* formation of RhHClF(PF₃) from RhCl(PF₃) and HF by gas-phase oxidative addition: PBE0-D3(BJ)//ωB97X-D3(BJ) (remark: the same calculation in ωB97M-V missed its lab check on activation energies) activation enthalpy at 298 K (from separated reactants, singlet path) 26.4 kJ/mol
* (2×1)-reconstructed Si(100) carrying one Br on every dimer atom, etch step (*Si)2(*SiBr)SiBr + H(g) → (*Si)(*SiBr)SiHBr + *Si• (H• breaking the Si-Si back bond), 1.18 nm² slab cell: RPBE//r2SCAN+rVV10 (remark: r2SCAN+rVV10 missed its lab check on barriers; semilocal DFT tends to lower or remove radicals' barriers; the saddle may be that of another motion) activation barrier (from the adsorbed state) 0.14 eV, transition-state energy (relative to the separated reactants) 0.22 eV, reverse barrier 0.72 eV, overall barrier (largest rise from any state to a later one) 0.22 eV
* low-density non-crystalline InGaZnO₄ (mass density 4.75 g/cm³), hydroxyl's H at interstitial H (charge +1): LAK on r2SCAN geometries (remark: such values missed their lab check, which had only other elements; a learned potential made the glass; some sites aren't minima in HSE06; some sites include a lasting rearrangement of the glass) size of the quadrupole coupling C_Q of ²H (mean over 33 sites) 0.254 MHz, size of the quadrupole coupling C_Q of ²H (lowest of 33 sites) 0.111 MHz, size of the quadrupole coupling C_Q of ²H (highest of 33 sites) 0.313 MHz, scatter (1σ) of the size of the quadrupole coupling C_Q of ²H (over 33 sites) 0.050 MHz
* a-InGaO (In:Ga = 1:5), O atom (bonded to 3 Ga; 3.62 Å from the defect) at interstitial H (charge -1; as a hydroxyl; nearest metals Ga at 2.4 Å, Ga at 2.7 Å, In at 2.7 Å, Ga at 2.8 Å and In at 3.2 Å): r2SCAN meta-GGA (remark: not checked against measurements; a learned potential made the glass; it may ionize in a larger cell; metals trap two of the electrons, and in HSE06 such forms are almost never as stable as charge +1; without the cell's charged background, about 0.2 eV higher per unit of positive charge; with the core hole its sign may differ) initial-state O 1s binding-energy shift (relative to its element's mean in the defect-free film) -0.03 eV, initial-state O 1s binding-energy shift (relative to the same atom without the defect) 0.10 eV
* a-SiOₓ (x = 1.5, Si₄₄O₆₆ model), reaction Si-O + HCl → Si-Cl + H-O of one molecule with one Si-O bond, one selected typical bond of 1.63 Å, first shell of 3 O and 1 Si around the attacked Si and 2 Si around the departing O, whose bond angle is 146°: r2SCAN+rVV10 (remark: not checked against measurements; the glass is a bond-switching model) energy of the molecule beside the bond before it reacts (relative to the free gas and the empty glass) 0.14 eV
* Hf₀.₅Zr₀.₅O₂:Ca,Ta (6.25 and 12.5 cat%, respectively) in the monoclinic P21/c phase, σ = 0, single SQS configuration, Hf₁₃Zr₁₃Ta₄Ca₂O₆₄: DFT-LDA (remark: not checked against measurements) shortest edge of the pseudocubic cell 5.065 Å, middle edge of the pseudocubic cell 5.156 Å, longest edge of the pseudocubic cell 5.221 Å
* a-SiO₂-coated a-InGaZnO₄ (model structure 2), C on O's site with added F (charge +5; 4.4 Å into the amorphous InGaZnO4 from the interface; nearest its centre are O at 1.6 Å, C at 1.8 Å and F at 1.8 Å) in a stack: PBEsol on HSE06 geometries (remark: atoms' shifts narrowly missed their lab check; one small model of the interface; includes a wider rearrangement of the stack; an unsure alignment; atoms move off their sites) initial-state Zn 2p binding-energy shift caused by the defect (one atom 2.6 Å from the defect's centre) 1.17 eV, initial-state O 1s binding-energy shift caused by the defect (one atom 2.7 Å from the defect's centre) 1.40 eV, initial-state O 1s binding-energy shift caused by the defect (one atom 2.8 Å from the defect's centre) 1.42 eV, initial-state Ga 2p binding-energy shift caused by the defect (one atom 3.1 Å from the defect's centre) 0.97 eV, initial-state O 1s binding-energy shift caused by the defect (one atom 3.4 Å from the defect's centre, the lower in value of 2 sorts there) 0.12 eV, initial-state O 1s binding-energy shift caused by the defect (one atom 3.4 Å from the defect's centre, the higher in value of 2 sorts there) 0.62 eV
* pristine (101̄0) facet of β-phase Si₃N₄, C atom (bonded to 3 H and C) of intact adsorbed acetic acid, θ = 0.76 nm⁻²: r2SCAN+rVV10 (remark: at best metastable, as a reacted form is lower; a bond of the surface opens) bond length C-H 1.09 Å, bond length C-C 1.50 Å, height above the adsorbate-free surface's top heavy atom 3.1 Å
* hydroxylated monoclinic HfO₂ (1̄11) facet with 2.3 terminal OH and 2.3 μ-OH groups per nm², N atom (in C6H17HfN3; bonded to 2 C and Hf) of the adsorbed product of the step O-Hf(NMe2)3* + O → O-Hf(NMe2)2(NMeCH2)* + OH (earlier: Hf(NMe2)4 binds at O-H and loses NMe2 as HNMe2), θ = 0.76 nm⁻²: r2SCAN ΔSCF on r2SCAN+rVV10 geometries (remark: not checked against measurements; the product may have lower forms) core-level N 1s binding-energy shift (relative to N bonded to 2 C and Hf in gaseous Hf(NMe2)4) -0.27 eV, initial-state part of the N 1s shift (relative to N bonded to 2 C and Hf in gaseous Hf(NMe2)4) 0.62 eV, final-state (screening) part of the N 1s shift (relative to N bonded to 2 C and Hf in gaseous Hf(NMe2)4) -0.89 eV
* hydroxylated anatase TiO₂(001) slab with 4.7 terminally bound OH per nm² of surface, N atom (bonded to 2 C and Si) of intact adsorbed SiMe2(NMe2)2, θ = 0.78 nm⁻²: r2SCAN on r2SCAN+rVV10 geometries (remark: the real surface's full reconstruction is left out; at best metastable, as a reacted form is lower) Bader charge of N (ground state) -1.57 e, Bader charge of N (with the core hole, counting its charge) -1.34 e, adsorbate's gain of Bader electrons with the core hole (which overstates the charge transfer) 0.12
* rutile GeO₂, N replacing O paired with N replacing O (N_O–N_O), charge state +1, total spin 1/2, approximate point group C1: r2SCAN on HSE06 geometries (remark: this charge is never the stable one) net spin on all the Ge atoms 0.03 electrons, net spin on all the N atoms 0.79 electrons, net spin on all the O atoms 0.17 electrons
* the reaction H2* → 2 H* on Mo(321) precovered with 1.8 PhEt per nm², 1.67 nm² cell, PhEt: ethylbenzene: harmonic transition-state theory on r2SCAN+rVV10//rev-vdW-DF2 (remark: the same calculation in rev-vdW-DF2 missed its lab check on clean surfaces' barriers) log10 of the backward rate constant in s⁻¹ (300 °C, per site at unit coverages) 1.7, log10 of the reaction probability per collision from the gas (300 °C, if the layer doesn't block it) 0.0
* a-GaZnO (Ga:Zn = 5:1), O atom (bonded to 2 Ga and 1 Zn; 3.92 Å from the defect) at an O vacancy with one H 2.2 Å away (charge -1; as H on metal; the missing O was bonded to 2 Ga and 1 Zn; the metals nearest to the vacant site are Ga at 1.4 Å, Ga at 1.6 Å, Zn at 2.4 Å, Ga at 2.7 Å and Zn at 3.1 Å): LAK on r2SCAN geometries (remark: such values missed their lab check; a learned potential made the glass; metals trap two of the electrons) quadrupole coupling C_Q of ¹⁷O 5.47 MHz
* SiCl2SiCl3 adsorbed on Si-terminated tetragonal WSi2(112) precovered with 4.8 N per nm², 1.24 nm² cell: optB88-vdW//rev-vdW-DF2 (remark: the same calculation in rev-vdW-DF2 missed its lab check on clean surfaces; the surface itself rearranges; the layer rearranges into a lower form than its reference; an adsorbed state may be short-lived) change in adsorption energy from the clean surface (positive if weaker) 0.13 eV
* amorphous In-Ga-Zn oxide (In:Ga:Zn = 3:2:1), In atom (bonded to 6 O at 2.12 to 2.31 Å), defect-free, quenched sample 5: LAK on r2SCAN geometries (remark: such values missed their lab check, which had only other elements; a learned potential made the glass) quadrupole coupling C_Q of ¹¹⁵In -152 MHz
* Mo₂C (Pbcn, orthorhombic), zirconium impurity atoms dissolved, element-rich limits at μi = μi(pure element) or where a vacancy formation energy reaches zero, other compounds neglected: r2SCAN meta-GGA (remark: this method missed its lab check) equilibrium activation energy of diffusion by Mo vacancies, from its most stable site (Mo-rich) 5.07 eV, equilibrium activation energy of diffusion by Mo vacancies, from its most stable site (C-rich) 4.81 eV